First-principles data

With r2SCAN, we obtain for one C atom captured by the N monovacancy in tetragonal Ti2N (dititanium nitride) [P42/mnm] (C at a site neighboring 6 Ti) a C vibrational energy ħω (lowest of three modes, frozen host lattice) of 67 meV, a C LVM energy (middle of 3 modes, fixed host) of 78 meV and a highest C vibrational frequency ħω in the rigid-lattice approximation of 81 meV. Calculations on C_i migration in orthorhombic Ni2Si (dinickel silicide) [Pnma] (highest-energy TS for 3D migration, C coordination: 3 Ni + 1 Si) with r2SCAN yield a vibrational quantum of C for the lower of two modes orthogonal to the reaction coordinate (rigid host) of 79 meV and a higher vibrational energy ħω of C perpendicular to the migration path (host atoms fixed) of 106 meV.